| Compound | System | Theory | Remark | H dissociation energy to an interstitial site 5.8 Å into a-Al2O3, E_F at the Ge VBM (positive if bound) [eV] | H binding energy, E_F at the center of the Ge band gap, reference interstitial H 5.8 Å into amorphous Al2O3, positive when bound [eV] |
|---|---|---|---|---|---|
| hydrogen–oxygen-vacancy complex in the vicinity of the Ge(001)–Al2O3 interface | a-Al2O3, 0.4 Å from interface 1 = upper Ge(001) surface in contact with Al2O3 | DFT-HSE06 | one site in one model; includes a wider rearrangement of the stack; not checked against measurements | 0.03 | 0.03 |